DFT results

Q: What does DFT-r2SCAN give for Y2Au3Si2 in C2/m?
A: The interband ε2 (3 eV) is 14 and the interband ε2 (5 eV) is 8.1.

Q: What does DFT-r2SCAN give for Sc5Ge3S in P63/mcm?
A: The interband ε2 (3 eV) is 14 and the interband ε2 (5 eV) is 9.5.